Simulation summary

Task: estimate the DFT-HSE06 result for a carbon interstitial defect in ordered In0.25Al0.75As in P-43m, cubic (ordered alloy).
Answer: C–Al nearest-neighbour bond length for charge +1 1.88 Å, C–As nearest-neighbour bond length for charge 0 1.93 Å, C–Al nearest-neighbour bond length for charge -1 1.91 Å and C–Al nearest-neighbour bond length for charge -2 1.92 Å